{"formula": "Se3TeW2", "sg": "P3m1", "case": "-1% strain applied along the [11-20] axis", "xc": "rev-vdW-DF2", "avg. transverse strain εT [%]": 0.177}
{"formula": "BrGeI2Rb", "sg": "Cm", "case": "+2.4% strain applied along the [001] axis", "xc": "GGA-PBEsol", "avg. transverse strain εT [%]": -0.221}